Calculated properties

We ran rev-vdW-DF2 on AlCl3 adsorbed on Al-terminated θ-CuAl2(001) precovered with 6.8 I per nm² (1.46 nm² cell) (remark: the surface itself rearranges) and found that its maximum Al–Cl bond distance in the adsorbate is 2.13 Å.